| compound | method | remark | shortest Ni–Al bond length between adsorbate and surface [Å] | shortest bond from adsorbate Ni to surface Ni [Å] | shortest C–Al bond length between adsorbate and surface [Å] | shortest N–Al bond length between adsorbate and surface [Å] | shortest Cl–Al bond length between adsorbate and surface [Å] | shortest Cl–Ni bond length between adsorbate and surface [Å] |
|---|---|---|---|---|---|---|---|---|
| Ni(CH3N(CH3)CH2CHN(CH3)CH3)Cl2 on Al/Ni-terminated NiAl(110) | rev-vdW-DF2 | some starts fell apart, so it may be short-lived | 2.35 | 2.35 | 2.07 | 2.22 | 2.29 | 2.44 |